Simulation summary

rhombohedral WIr3O8 (R-3, No. 148) by PBEsol (remark: doubtful) => bulk resistivity at room temperature 37.7 μΩ·cm
monoclinic Cs2TeBr3Cl3 (Cm, No. 8) by HSE06 => min. optical phonon freq. at Γ (imag. as negative) 18.19 1/cm